Calculated properties

monoclinic NiPd7In2Al2 (Pm), (210) face
functional: RPBE
remark: on the Pd3Al2 side of (210), C next to Ni and Pd, O to Al and In
dissociative chemisorption energy of CO2 with fragments on neighbouring sites at the RPBE level: -0.39 eV